Simulation summary

Within HSE06, Ba incorporated on the Al sublattice (Ba_Al) in α-alumina (space group R-3c) (remark: a lower state may be missing; a further charge may be stable; not checked against measurements) is found to have a most positive stable charge state of 2 e and a lowest thermodynamically stable charge state of -1 e.
the reaction cyclo[CH(SiH)CHCHCHCH]* → cyclo[CH(Si)CHCHCHCH]* + H* on Si-terminated IrSi(011) (axes b < a < c) was studied in RPBE//rev-vdW-DF2 (remark: not checked against measurements), where its ΔE_r (each adsorbed species calculated separately) equals -0.02 eV.